Computed values

- YLiRb2P2 (No. 115): r²SCAN formation energy -0.9 eV atom⁻¹